Computed values

Crystal & Space group & Functional & Average volume per atom [Å3/atom] \\
\hline
CaYCd$_{2}$ intermetallic & Fm$\bar{3}$m, no. 225 & DFT (r2SCAN) & 26.6 \\